Simulation summary

| compound | theory | remark | ε∞ of the gate dielectric |
|---|---|---|---|
| amorphous Ga0.9Si0.1O1.13N0.28 on GaN | r²SCAN | a learned potential made the glass | 3.586 |